[r²SCAN] Cs3Ca2F7 (I4/mmm): elastic constant (C11) = 90.3 GPa, elastic constant (C12) = 21.5 GPa, elastic constant (C13) = 22.3 GPa, elastic constant (C33) = 75.4 GPa, elastic constant (C44) = 12.4 GPa, elastic constant (C66) = 20.4 GPa